Ba3Sn2 in P4_32_12 by HSE06 → theoretical Eg (direct) 0.964 eV
MgTaN2 in I41/amd, (101) surface, 11.5 Å film by rev-vdW-DF2 (remark: doubtful: it includes the strain energy of another functional's geometry) → E_surf 2.69 J m⁻²
C2SSiTi4 in P-6m2, (11-20) surface plane, d_slab = 6.2 Å by r2SCAN → mean nearest-neighbour (NN) spacing 2.135 Å, vertical distance between the film's topmost and bottommost nuclei 5.637 Å, shortest interatomic distance 2.007 Å
HfN4NbTi2 in P4mm, Cr_{Ti} (site 1 of 2), 1 in every 8 substituted by HSE06 → N(E) within ~0.4 eV of EF 0.312 states/eV per atom, spin polarisation near the Fermi level -5.88 %, maximum site-projected spin moment 2.341 μ_B
FeGe4NiY2 in Amm2, (010) surface plane, d_slab = 8.2 Å by PBEsol (remark: doubtful: the cells may differ in a second way, such as a distortion that only some of them made, so their differences needn't come from the stated change) → work function φ 3.86 eV
Ba3Pd2Ga2 in Immm by r²SCAN+SOC → N(E) within ~0.2 eV of EF 0.585 states/eV per atom
Au4Fe2Pd3 in C2/m by HSE06 → theoretical bandgap energy 0.00 eV
Al3As5In3P in Pm, Zn_{Al} (next to 3 As and 1 P), 1 in every 6 substituted by r2SCAN → theoretical maximum gap around the Fermi energy 1.089 eV, theoretical E_gap (HOMO-LUMO) 0.000 eV